Simulation summary

Task: estimate the PET-OMat-S (machine-learned potential) result for rhombohedral CsK₃Hf₄Te₈ (space group No. 160).
Answer: formation energy -0.86 eV/atom

Q: What does rVV10 give for 1T-HfSe₂ (space group No. 164)?
A: The calculated widest gap near the Fermi level is 0.462 eV and the calculated gap between filled and empty levels is 0.462 eV.
In experiments on it, the band gap is 1.13 eV (CdI2 type, indirect, optical absorption).